Calculated properties

crystal & space group & system & theory & remark & result \\
\hline
tetragonal SrTiO$_3$ & No. 140 & gold-on-titanium substitution (AuTi), charge -2, spin 1/2, about C1 symmetry, nucleus: Ti with 6 O at 1.82 to 2.07 Å, 3.9 Å from the atom with the most spin & r2SCAN on HSE06 geometries & not checked against measurements; this charge is never the stable one; some of the distortion may be the host's own & ⁴⁷Ti quadrupolar coupling constant -22.5 MHz \\
B1 MgO & - & pair made of a titanium-on-magnesium substitution and a gallium-on-magnesium substitution (TiMg–GaMg), charge -1, spin 1, about C2v symmetry, nucleus: Ti with 6 O at 2.16 to 2.28 Å, part of the defect and with the most spin & DFT-HSE06 & not checked against measurements & ⁴⁷Ti quadrupolar coupling constant -42.7 MHz; nuclear quadrupole coupling asymmetry η 0.63 \\